Simulation summary

| compound | space group | functional | bulk modulus B0 [GPa] |
|---|---|---|---|
| barium zinc germanide Ba3Zn4Ge4 | Immm, #71 | r2SCAN | 51 |
| intermetallic Sc5ZrZn6 | Cmmm, #65 | r2SCAN | 86 |
| scandium hafnium boride ScHf2B6 | P6/mmm, #191 | r2SCAN | 237 |
| calcium silver germanide Ca2Ag2Ge | C2/c, #15 | r2SCAN | 55 |